Computed values

We ran r2SCAN ΔSCF on r2SCAN+rVV10 geometries on an S atom (in CoHS; bonded to H and Co; accepting an H bond from O) of the adsorbed product of the step O-Co(C5H5)* + H2S → O-Co(SH)* + CpH (earlier: CoCp2 binds at O-H and loses Cp as CpH) on α-cristobalite SiO2(101) surface with 4.9 single silanol groups per nm² (areal coverage of 0.61 per square nanometer) (remark: not checked against measurements; the product may have lower forms) and found that its S 2p3/2 CLS relative to S coordinated to 2 H in an isolated H2S molecule is -2.33 eV, its initial-state S 2p3/2 chemical shift referenced to S bonded to 2 H atoms in the free H2S molecule is -0.47 eV and its screening contribution to the S 2p3/2 binding energy shift with respect to S bound to 2 H atoms in gaseous H2S is -1.86 eV.